Calculated properties

Task: estimate the PBE+D3(BJ) result for a two-dimensional (2D) nanosheet of H₂P₂ZrO₆ (P3̄m1) (1 layer thick).
Answer: conduction band minimum below the vacuum level 2.20 eV

Q: What does r2SCAN meta-GGA give for a t-zirconium oxide(100) slab (9.0 Å thick film)?
A: The conduction band minimum below the vacuum level is 1.86 eV.
Experiment gives ZrO2 (phase not stated) an electron affinity of 2.5 eV.

Q: What does GGA-PBE give for a CdSnTe₃(112̄0) slab (R3m) (8.8 Å thick film)?
A: The conduction band minimum below the vacuum level is 4.03 eV.

Task: estimate the r2SCAN+D3(BJ) result for a two-dimensional (2D) nanosheet of GaSbSe₂Te (R3m) (2-layer stack) (remark: doubtful).
Answer: conduction band minimum below the vacuum level 5.38 eV

Task: estimate the PBE+D3 result for an Ag₂LiCl₂Br(112̄0) slab (P3m1) (5.8 Å thick film).
Answer: conduction band minimum below the vacuum level 4.24 eV

Task: estimate the HSE06@PBE result for a sheet of BiSbTe3 (R3m) (2 layers) (remark: doubtful).
Answer: conduction band minimum below the vacuum level 4.22 eV

Q: What does r2SCAN+rVV10 give for a sheet of BiSbSeTe2 (R3m) (1 layer) (remark: doubtful)?
A: The conduction band minimum below the vacuum level is 4.04 eV.

Q: What does r2SCAN meta-GGA give for an ordered LiCl₀.₇₅Br₀.₂₅(010) slab (C2/m) (9.1 Å thick film)?
A: The conduction band minimum below the vacuum level is 1.19 eV.